| Crystal | Symmetry | Case | Functional | Remark | Result |
|---|---|---|---|---|---|
| decomposition of *Ru(PF3)5 to *Ru(PF3)4 and *PF3 on NH-modified Ru(0001) (NH coverage 5.7 nm⁻²) | - | 1.59 nm² surface supercell | harmonic transition-state theory on RPBE//rev-vdW-DF2 | only an estimate, as no saddle converged; may be too fast, as any rise to the separated fragments isn't counted; the reactant is unbound in this method, so this means little | log10 k_fwd (s⁻¹) at 200 °C -0.2; log10 k_fwd (s⁻¹) at 300 °C 2.3; log10 k_fwd (s⁻¹) at 400 °C 4.0 |
| reaction in which H2O2 oxidizes the Si-Si bond of the silicon model cluster SiH2(SiH3)-SiH3 in water | - | 1 mol/L etchant, direct one-step oxidation, no extra explicit H2O | LC-ωPBE-D3(BJ)/SMD//B3LYP-D4 | this method missed its lab check | ΔG(separated reactants → reactant complex) at 25 °C 26.2 kJ mol⁻¹; Gibbs energy of the transition state relative to the separated reactants (2 Si-O bonds form, Si-Si breaks and O-O breaks, 25 °C) 172.1 kJ mol⁻¹; G_rel of the product complex (25 °C, reference: infinitely separated reactants) -464.5 kJ mol⁻¹ |
| uncovered (110) face of molybdenum | - | band of the symmetric Mo-C stretch of CH2 bonded to two Mo and O (mixed with the skeletal bend at O bonded to C and two Mo; skeletal bend at Mo bonded to C and 10 Mo; one mode per cell) at the reacting site after the step OMe* → H2C=O* + H* (earlier: OMe is adsorbed alone), 1.1 nm² supercell | r²SCAN+rVV10 | such values missed their lab check in r2SCAN+rVV10; the product may have lower forms | harmonic frequency 437 cm-1; harmonic wavenumber with deuterium substituted for hydrogen 409 cm-1 |
| clean (010) facet of β-Ga2O3 | - | reaction GaCl3(THF)* + 3 H* (on O) → Ga vacancy holding 3 H + GaCl3(THF)(g) at a top Ga atom (originally bonded to 3 O), surface unit cell of 1.37 nm² | ωB97M-V//r²SCAN+rVV10 | not checked against measurements; a state may be metastable; the surface is metastable, as it has a lower form | energy to desorb the etch product 3.06 eV |
| amorphous SiBCN with 8% H (modelled as Si28B24N54C8H10) | - | reaction Si-N + CH3OH → Si-OCH3 + H-N of one molecule with one Si-N bond, at the bond with the lowest transition state found | r²SCAN on r²SCAN+rVV10 geometries | barely checked against measurements; the glass is a bond-switching model; this glass's gap and easiest reactions may be those of defects; probably about 0.2 eV too low, to judge by coupled cluster on molecules | E_act with respect to the molecule's most favorable state next to the bond 0.42 eV |
| Si–Si bond cleavage in the silicon cluster model SiH(SiH3)F-SiH3 by OH⁻ in the presence of N(CH3)4⁺ in aqueous solution | - | 3 more waters included explicitly, 1 mol dm⁻³ etchant with its components already associated, proceeds associatively | r²SCAN-D4/SMD//B3LYP-D4 | this method missed its lab check; no saddle was found, so a constrained structure stands in for it; in ωB97M-V/SMD it lies below a neighboring minimum, so is no barrier from that side | Gibbs free energy of the first transition state (Si-O bond formation and H transfer) relative to the separated reactants at 25 °C 27.9 kJ mol⁻¹ |
| hexagonal vanadium aluminium carbide | P6_3/mmc | interstitial iron diffusion | PBEsol on r²SCAN geometries | not checked against measurements | migration barrier within the (001) plane 0.27 eV; upper-bound activation energy for migration in three dimensions 4.35 eV; transition-state solution energy of Fe, highest saddle, vs. elemental bulk Fe 3.18 eV |
| clean Ta(110) single-crystal surface | - | ordered monolayer of the alkyne C12H5F17 (R-C≡CH → RCC* + ½ H2, R = 1H,1H,2H,2H-perfluorodecyl), 3.26 × 10¹⁴ molecules/cm², 1 per cell | BEEF-vdW on rev-vdW-DF2 geometries | not checked against measurements | ΔE_rxn per molecule (vs uncoated surface + gas, negative if favourable) -4.49 eV; bare-substrate work function 4.99 eV |
| first transition state for Ga–Sb bond cleavage in Ga(OH)2(H2O)-SbH2 (GaSb cluster model) by HBr in water | - | 3 further explicit waters, etchant at 1 mol/L, its parts already together, a path on which the metal first binds the new group; at this point: Ga-Br forms | ωB97M-V/SMD//B3LYP-D4 | - | bond order (Wiberg) of the Ga–Sb linkage to the departing fragment 1; IAO atomic charge at the Ga centre 0.87 e; IAO atomic charge on the departing Sb atom 0.19 e; bond order (Wiberg) of the nascent Ga–Br bond 0.29 |
| non-crystalline In–Ga–Zn oxide with [In]:[Ga]:[Zn] = 1:4:1 | - | O atom (neighbours Ga at 1.87 Å (which has 4 O), Ga at 1.94 Å (6 O), Zn at 1.95 Å (4 O), Zn at 2.39 Å (5 O)), sample 8, generated by quenching, no defect introduced | r²SCAN ΔSCF | not checked against measurements; a learned potential made the glass | oxygen 1s core-level binding energy minus its mean value in the film without defects -0.39 eV |
| reaction Pt(CH3)3(Cp)* → Pt(CH3)2(Cp)* + CH3* on Si-terminated PtSi(011) (axes b < a < c) precovered with 5.7 Cl per nm² | - | 1.58 nm² surface supercell | harmonic transition-state theory on rev-vdW-DF2 | this method missed its lab check on clean surfaces' barriers; the surface itself rearranges; may be too fast, as any rise to the separated fragments isn't counted | log10 k_fwd (s⁻¹) at 200 °C 0.6; log10 k_fwd (s⁻¹) at 300 °C 2.5; log10 k_fwd (s⁻¹) at 400 °C 3.8; log10 of the reactive sticking probability at 300 °C, assuming no blocking by the layer -11.9 |
| β-Si3N4(0001) with 6.0 NH2 and 6.0 NH per nm², after adding 5.3 HCl per nm² | - | one impact of a neutral 25 eV Ar atom, incident along the normal, on a line that passes 1.56 Å from Cl 2.5 Å above the top and 0.60 Å from H 0.7 Å above the top, slab at 0 K, at the moment of the greatest force on the projectile | DFT-r2SCAN | not checked against measurements; one trajectory, not a mean | potential energy relative to the slab at rest and the projectile at infinity 11.92 eV |